compound, space group, case, functional, remark, result
interstitial H atom in the vicinity of the a-Hf0.5Zr0.5O2/a-SiO2 interface, -, "within amorphous Hf0.5Zr0.5O2, 4.5 Å off interface 1, attached to 1 O in charge state q = +2, to 1 Hf and 1 Zr in charge state q = -2", DFT-HSE06, one site in one model; shallow levels aren't counted; its depth differs with its charge, "stable charge state q at E_F = E_V (amorphous Hf0.5Zr0.5O2) 2 e; equilibrium defect charge in the n-type limit, E_F = E_C of amorphous Hf0.5Zr0.5O2 -2 e"
vitreous SiO2, -, "reaction Si-O + H2O → Si-OH + H-O of one molecule with one Si-O bond, for cleavage of one 1.61 Å bond selected for a low transition-state energy, where the attacked Si has 4 O neighbors and the departing O has 2 Si neighbors, with an Si–O–Si angle of 132°", r2SCAN+rVV10, not checked against measurements; a learned potential made the glass, energy of the pre-reaction complex relative to the gas-phase molecule and the bare glass -0.44 eV
bare TiN(100) slab, -, "RuO4 adsorbed on a full inhibitor layer of ethanethiol (bound by EtSH → C2H5S* + ½ H2; 5.0 per nm²), less one molecule per cell,, supercell area 1.78 nm², p_gas = 10 Pa", transition-state theory on optB88-vdW//r2SCAN+rVV10, not checked against measurements; with estimated vibrations, "log10 of the equilibrium fractional coverage of the molecular (non-dissociated) precursor state at 250 °C, ignoring its reactions 0.0"
the reaction cyclo[C(C(CH)(CH3))CHCHC(CH3)CHCH]* → cyclo[C(C(C)(CH3))CHCHC(CH3)CHCH]* + H* on Ru(0001), -, -, rev-vdW-DF2, -, C-H bond length in the transition state (breaking bond) 1.58 Å; TS imaginary mode frequency with a frozen slab (absolute value) 813 cm-1; net QTAIM charge on the adsorbate in the transition state -0.80 e; ΔE_ZPE‡ for the forward reaction -0.11 eV
gaseous SnH2(NEt2), -, name: (diethylamido)dihydridotin, ωB97M-V//ωB97X-D3(BJ), not checked against measurements, adiabatic ionisation potential (AIP) 6.48 eV
amorphous InGaZnO4 (cooled at 270 K/ps), -, "H atom (neighbours Zn at 1.79 Å (which has 4 O), Zn at 1.97 Å (4 O), In at 2.30 Å (5 O); nearest O at 2.30 and 2.36 Å) at interstitial H (charge 0; as H on metal; nearest metals Zn at 1.8 Å, Zn at 2.0 Å, In at 2.3 Å, Ga at 2.7 Å and Ga at 3.1 Å)", HSE06 on r2SCAN geometries, a learned potential made the glass; this form is never the stable one in HSE06, N_s↑ − N_s↓ in the atom's PAW sphere 0.217 electrons
gaseous Zr(NMe2)4, -, name: tetrakis(dimethylamido)zirconium (TDMAZ), PBE0-D3(BJ)//ωB97X-D3(BJ), not checked against measurements, ionisation energy (vertical) 7.03 eV; adiabatic ionisation potential (AIP) 6.61 eV
a-InGaZnO (In:Ga:Zn = 5:1:6), -, "13 non-hydroxyl O atoms (those within 4 Å of the defect) at interstitial H (charge -1; as a hydroxyl; nearest metals Zn at 2.4 Å, Zn at 2.5 Å, In at 2.7 Å, Zn at 2.9 Å and Zn at 3.3 Å)", DFT-r2SCAN, "not checked against measurements; a learned potential made the glass; it may ionize in a larger cell; metals trap two of the electrons, and in HSE06 such forms are almost never as stable as charge +1; without the cell's charged background, about 0.2 eV higher per unit of positive charge", "average O 1s XPS binding-energy shift (initial-state approximation, referenced to the same atoms without the defect) -0.07 eV"
a-InGaZnO (In:Ga:Zn = 3:1:2), -, "Zn atom (neighbours O at 1.94, 2.01, 2.02 and 2.15 Å; nearest metal In at 3.02 Å; 2.1 Å from the defect) at an O vacancy (charge +1; the missing O was bonded to 1 In, 2 Ga and 1 Zn; nearest metals In at 1.8 Å, Ga at 2.1 Å, Zn at 2.1 Å, Ga at 2.2 Å and In at 3.8 Å)", DFT-r2SCAN, not checked against measurements; a learned potential made the glass; it may ionize in a larger cell; the isotropic part lacks core polarization; this form is never the stable one in HSE06, ⁶⁷Zn isotropic hyperfine parameter A_iso 14.7 MHz; ⁶⁷Zn hyperfine coupling A_xx (smallest-magnitude principal value) 13.6 MHz; ⁶⁷Zn hyperfine coupling A_yy (intermediate-magnitude principal value) 14.1 MHz; ⁶⁷Zn hyperfine tensor eigenvalue of greatest magnitude 16.4 MHz
adsorbed AlH on Al/Sc-terminated Al3Sc(111), -, -, r2SCAN+rVV10//rev-vdW-DF2, the same calculation in rev-vdW-DF2 missed its lab check, formation energy from bulk Al and gaseous H2 -0.18 eV
gas-phase dissociation c-C4H7F → C4H6F (SMILES F[C]1CCC1) + H, -, parent molecule: fluorocyclobutane, ωB97M-V//ωB97X-D3(BJ), not checked against measurements, dissociation energy at 0 K 4.21 eV
Co, "P63/mmc, #194", "[1-100]-oriented open step edge on the (0001) face, average over 11-fold coordinated Co atoms (neighbors within 2.92 Å) and both alternating single-layer steps on the unreconstructed stepped (11-28) surface with 4.9 Å wide terraces", DFT-PBEsol, -, outward displacement from the bulk position normal to the vicinal surface 0.06 Å; average relative bond-length change Δd/d_bulk -0.2 %; mean energy of the filled d states (E_F set to zero) -2.22 eV; on-site magnetic moment m 1.63 μ_B
amorphous-phase Ga2O3, -, "O atom (neighbours Ga at 1.85 Å (which has 4 O), Ga at 1.90 Å (5 O), Ga at 1.99 Å (4 O); H at 2.21 Å; 2.22 Å from the defect) at interstitial H (charge -1; as H on metal; nearest metals Ga at 1.6 Å, Ga at 1.7 Å, Ga at 2.5 Å, Ga at 2.6 Å and Ga at 3.2 Å)", DFT-r2SCAN, such values missed their lab check; a learned potential made the glass; usually not the lowest form at this charge, ¹⁷O C_Q 4.70 MHz; EFG asymmetry parameter η 0.49
gas-phase dissociative ionization e⁻ + AlMe2(GeH3) → AlMe(GeH3)⁺ + CH3 + 2 e⁻, -, -, r2SCAN-D4//ωB97X-D3(BJ), not checked against measurements, 0 K thermochemical limit for the reaction 9.55 eV
"metal-insulator-metal stack (amorphous HfO2, TaN(001) electrodes, O excess of 4.8 atoms/nm²)", -, Ta atom (bonded to 3 O at 2.04 to 2.09 Å and 5 N at 2.09 to 2.52 Å; 0.5 Å outside the electrode's outer plane) in a stack, DFT-r2SCAN, "one small model of the interface; the stack has a lower, rebuilt form", ground-state QTAIM charge of Ta 2.66 e
4H-SiC, "P63mc, #186", "point defect O_i, most stable configuration on the diffusion path", DFT-PBEsol, "unreliable, as a carrier is only weakly bound; not checked against measurements", "lowest principal value of the elastic dipole tensor for q = -2, E_F = E_VBM (positive = expansive) 9.9 eV; elastic dipole tensor, middle principal component, q = -2, E_F at VBM, positive if the defect expands the lattice 9.9 eV; maximum principal elastic dipole, charge -2, E_F − E_VBM = 0 (positive for expansion) 21.4 eV"
t-phase (P42/nmc) HfO2 with Y and Sc dopants on 6.25% and 6.25% of the cation sites and compensating vacancies on 3.12% of the O sublattice, -, "cell and ions relaxed to zero stress, single Hf28Y2Sc2O62 SQS cell", r2SCAN+rVV10, "this method missed its lab check; the tetragonal cell is distorted, and is tetragonal only on average", energy relative to the polar orthorhombic Pca2_1 phase -9.2 meV per formula unit
SiBrI2 adsorbed on Si-terminated TaSi2(10-12), -, -, r2SCAN+rVV10//rev-vdW-DF2, the same calculation in rev-vdW-DF2 missed its lab check, "formation energy referenced to gas-phase HBr, SiH4, HI and H2 -3.54 eV"
amorphous In-Ga-Zn oxide (In:Ga:Zn = 1:4:1), -, "H atom (neighbours Ga at 1.87 Å (which has 4 O); nearest O at 2.55 and 2.75 Å; H at 0.908 Å) at an O vacancy holding two H (charge +1; as H2; the missing O was bonded to 1 In and 2 Ga; nearest metals Ga at 2.1 Å, In at 2.5 Å, Ga at 2.6 Å, Ga at 2.9 Å and Ga at 3.4 Å)", HSE06 on r2SCAN geometries, not checked against measurements; a learned potential made the glass; this form is never the stable one in HSE06, ¹H a_iso 270 MHz; smallest-magnitude principal value of the ¹H hyperfine tensor 258 MHz; intermediate-magnitude principal value of the ¹H hyperfine tensor 260 MHz; principal hyperfine parameter A_ii of ¹H (largest in magnitude) 292 MHz
adsorbed SiO on Si-terminated NbSi2(10-12), -, -, r2SCAN+rVV10//rev-vdW-DF2, the same calculation in rev-vdW-DF2 missed its lab check on binding energies, "harmonic ΔG_ads at 200 °C, 10 Pa -1.79 eV; harmonic ΔG_ads at 300 °C, 10 Pa -1.54 eV; harmonic ΔG_ads at 400 °C, 10 Pa -1.29 eV"
bulk crystalline YF3, Pnma, etch reaction YF3(s) + C2H6(g) → YF2(C2H5)(g) + HF(g), HSE06-D3(BJ)//r2SCAN+rVV10, only r2SCAN+rVV10 has a lab check's verdict, "overall reaction energy, normalised to the number of atoms removed 7.10 eV"
clean (0001) facet of α-Al2O3, -, "ligand transfer O* + SiF4 → O-SiF3* + F*, which hands F to a top Al atom (originally bonded to 3 O), 1.37 nm² slab cell", HSE06-D3(BJ)//r2SCAN+rVV10, not checked against measurements; the saddle may be that of another motion, ΔE‡ relative to the adsorbed state 0.43 eV; ΔE_TS (relative to the separated reactants) -1.77 eV; energy barrier for the back reaction 1.41 eV
a-InGaZnO (In:Ga:Zn = 1:3:2), -, "O atom (bonded to 2 Ga and 2 Zn; 3.46 Å from the defect) at an O vacancy holding one H (charge +1; as H on metal; the missing O was bonded to 2 In and 1 Ga; nearest metals Ga at 1.8 Å, In at 2.1 Å, In at 2.2 Å, Ga at 3.1 Å and Ga at 3.2 Å)", DFT-r2SCAN, "not checked against measurements; a learned potential made the glass; without the cell's charged background, about 0.2 eV higher per unit of positive charge; with the core hole its sign may differ", "initial-state contribution to the O 1s binding energy shift from the average over O atoms in the defect-free film 0.84 eV; ΔE_B(O 1s, initial state) with respect to the same site in the defect-free cell 0.15 eV"
decomposition of MoBr2* to MoBr* + Br* over silicon-terminated tetragonal MoSi2(112) with preadsorbed oxygen (12.1 atoms/nm²), -, slab cell with a surface area of 1.24 nm², rev-vdW-DF2, this method missed its lab check on clean surfaces' barriers; the surface itself rearranges; a bond is so stretched that an adsorbate may be little more than its pieces; the layer has a lower arrangement that the search missed; the saddle has no imaginary mode on a rigid slab; may include a further rebuilding of the surface, transition-state energy relative to the adsorbed reactant 0.78 eV